[hybrid DFT (HSE06)] RhPt2Zn4 intermetallic [I4/mmm], neutral missing rhodium atom, 28-atom cell, from the pure elements (remark: doubtful: it includes the strain energy of another functional's geometry): defect formation enthalpy ΔH_f = 2.28 eV
[DFT (r2SCAN)] MnFe15 intermetallic [Pm-3m], neutral missing iron atom (site 1 of 4), 32-atom cell, Fe-rich: defect formation enthalpy ΔH_f = 1.55 eV
[BEEF-vdW] Pb7SSe5Te [Cm], neutral Se vacancy (site 1 of 5), 42-atom cell, from the pure elements (remark: doubtful: it includes the strain energy of another functional's geometry): defect formation enthalpy ΔH_f = 2.15 eV
[DFT (r2SCAN)] Sc10Sb3As3 [P-62m], neutral Sb interstitial, 32-atom cell, from the pure elements: defect formation enthalpy ΔH_f = -1.57 eV
[MACE-MPA-0 (machine-learned potential)] HfRh6Ga intermetallic [P4/mmm], neutral rhodium-on-hafnium antisite, 32-atom cell, from the pure elements: defect formation enthalpy ΔH_f = 3.04 eV
[DFT (PBEsol)] Hf2TiN2O3 [Amm2], neutral hafnium-on-titanium antisite, 48-atom cell, from the pure elements (remark: doubtful: two programs disagree under PBEsol): defect formation enthalpy ΔH_f = -0.98 eV
[DFT (LDA)] Rh2CoAl4 [P4/mmm], neutral Al vacancy, 28-atom cell, from the pure elements (remark: doubtful: it includes the strain energy of another functional's geometry): defect formation enthalpy ΔH_f = 2.92 eV
[hybrid DFT (HSE06)] NbCrCo [Amm2], neutral Cr vacancy (site 2 of 3), 36-atom cell, from the pure elements (remark: doubtful: it includes the strain energy of another functional's geometry): defect formation enthalpy ΔH_f = 1.10 eV